DFT results

Q: What does hybrid DFT (HSE06) give for AuRbO2 (space group Cmcm)?
A: The electronic dielectric constant is 3.13, the min. optical phonon freq. (Γ point) is 56 cm^-1 and the highest optical phonon frequency for q → 0 including the nonanalytic term is 692 cm^-1.

Q: What does DFT (r2SCAN) give for SnPO3F (space group Cc)?
A: The electronic dielectric constant is 2.72, the min. optical phonon freq. (Γ point) is 20 cm^-1, the highest optical phonon frequency for q → 0 including the nonanalytic term is 1212 cm^-1 and the average polar-mode frequency ⟨ω⟩ is 85 cm^-1.

Q: What does DFT (r2SCAN) give for TiTaO4I (space group Pmm2)?
A: The electronic dielectric constant is 6.51.

Q: What does DFT (r2SCAN) give for TlAsTe2 (space group R-3m)?
A: The electronic dielectric constant is 31.44 and the min. optical phonon freq. (Γ point) is 22 cm^-1.

Task: estimate the DFT (r2SCAN) result for LuSBr (space group Pmmn).
Answer: electronic dielectric constant 4.44

Task: estimate the DFT (r2SCAN) result for Pb2CaF6 (space group Immm).
Answer: electronic dielectric constant 2.88, wavenumber of the softest optical phonon 58 cm^-1 and maximum phonon frequency ω_max 395 cm^-1

Q: What does DFT (r2SCAN) give for calcium fluoroberyllate (CaBeF4) (space group I4_1/amd)?
A: The electronic dielectric constant is 2.03.

Task: estimate the DFT (r2SCAN) result for InKO2 (space group I-42d).
Answer: electronic dielectric constant 3.33, min. optical phonon freq. (Γ point) 97 cm^-1, highest optical phonon frequency for q → 0 including the nonanalytic term 653 cm^-1 and average polar-mode frequency ⟨ω⟩ 145 cm^-1

Q: What does DFT (r2SCAN) give for SbBO4 (space group I4_1/amd)?
A: The electronic dielectric constant is 4.15, the min. optical phonon freq. (Γ point) is 152 cm^-1, the highest optical phonon frequency for q → 0 including the nonanalytic term is 1148 cm^-1 and the average polar-mode frequency ⟨ω⟩ is 352 cm^-1.

Task: estimate the DFT (r2SCAN) result for TlK2Cl3 (space group P4/mmm).
Answer: electronic dielectric constant 3.23

Q: What does DFT (r2SCAN) give for orthorhombic MgSiN2 (space group Pna21)?
A: The electronic dielectric constant is 4.08, the wavenumber of the softest optical phonon is 223 cm^-1, the highest optical phonon frequency for q → 0 including the nonanalytic term is 1036 cm^-1 and the inverse effective dielectric constant (1/ε∞ − 1/ε_0) is 0.125.

Task: estimate the hybrid DFT (HSE06) result for wurtzite GaAs (space group P63mc).
Answer: electronic dielectric constant 10.51, min. optical phonon freq. (Γ point) 61 cm^-1 and highest optical phonon frequency for q → 0 including the nonanalytic term 291 cm^-1
Experiment gives GaAs (F-43m) an electronic permittivity of 11.1 (300 K).

Q: What does DFT (r2SCAN) give for cubic Na3Sb (space group Fm-3m)?
A: The electronic dielectric constant is 8.04, the min. optical phonon freq. (Γ point) is 85 cm^-1, the highest optical phonon frequency for q → 0 including the nonanalytic term is 176 cm^-1 and the average polar-mode frequency ⟨ω⟩ is 86 cm^-1.

Task: estimate the DFT (r2SCAN) result for Tl2GeF6 (space group R3).
Answer: electronic dielectric constant 2.50, min. optical phonon freq. (Γ point) 40 cm^-1 and highest optical phonon frequency for q → 0 including the nonanalytic term 617 cm^-1

Task: estimate the DFT (r2SCAN) result for gallium(III) oxide (Ga2O3) (space group Cmc2_1).
Answer: electronic dielectric constant 3.04
In the lab, Ga2O3 (C2/m) shows an electronic permittivity of 3.7 (square of refractive index).

Task: estimate the DFT (r2SCAN) result for NaCaBO3 (space group P213).
Answer: electronic dielectric constant 2.36, wavenumber of the softest optical phonon 77 cm^-1, highest optical phonon frequency for q → 0 including the nonanalytic term 1306 cm^-1 and inverse effective dielectric constant (1/ε∞ − 1/ε_0) 0.284